Calculated properties

We ran r2SCAN+rVV10 on rescaled PBEsol geometries on the step along [0001] on the (10-10) surface of Co (P63/mmc) (unreconstructed, one layer high) (remark: not checked against measurements; not resolved from the numerical error) and found that its step-step interaction coefficient A (energy per unit length A/w², terrace width w) is 19 meV Å.